DFT results

Compound & Space group & Case & experiment & Functional & Remark & Result \\
\hline
Sr3Ir & Cmcm & - & - & optB86b-vdW & - & interlayer slip barrier per unit area 12.91 meV Å⁻²; energy barrier for interlayer sliding at the more resistant gap if two exist 12.91 meV Å⁻² \\
HfTi2N2 & Immm & (010) surface & - & r²SCAN+rVV10 & - & work function φ 3.18 eV \\
BaAg2SiS4 & I222 & - & BaAg2SiS4 (tetragonal, I-42m): band gap 2.2 eV & HSE06 & - & calculated energy gap 1.97 eV \\
rhombohedral BiSb$_3$ & R-3m, #166 & - & - & HSE06 with spin-orbit coupling & - & calculated energy gap 0.00 eV \\
Ca3TeO6 & P21/c & (001) surface & - & DD-RSH-CAM, as a correction to r²SCAN+rVV10 & from the mean of two faces 1.0 eV apart; about 1.6 eV less on a face of like energy & E$_{vac}$ − E$_{VBM}$ (DD-RSH-CAM) 7.70 eV; electron affinity χ calculated with DD-RSH-CAM 0.08 eV \\
rhombohedral Sc$_4$Pd$_3$In & R-3m, #166 & (01-15) facet & - & r2SCAN & - & E$_{surf}$ 1.31 J/m² \\
YAgAl2 & Cmcm & - & - & r2SCAN & - & G 55 GPa; Young's modulus (Y) 137 GPa \\
cubic ZrRh$_3$B & Pm-3m, #221 & - & - & r2SCAN & - & bulk modulus K 236 GPa \\
hexagonal WRh$_3$ & P6$_3$/mmc, #194 & (0001) facet & - & the study of adsorption in HSE06+D4 (starting from r²SCAN's structures) & - & HSE06-D4 E$_{ad}$ of H -1.02 eV \\
Ti$_2$TlC MAX phase & - & (10-12) facet & - & r2SCAN & - & work function φ 3.35 eV \\
tetragonal Ca$_2$AgZn & P4/mmm, #123 & (111) facet & - & r²SCAN+rVV10 & perhaps lowered by a distortion & E$_{surf}$ 0.85 J/m² \\
Ag4CdGe2S7 & Cc & - & - & r²SCAN+rVV10 & - & density 4.88 g cm⁻³; signed distance to the hull of all other phases (positive above) 6 meV atom⁻¹; E$_{coh}$ per atom 3.48 eV per atom \\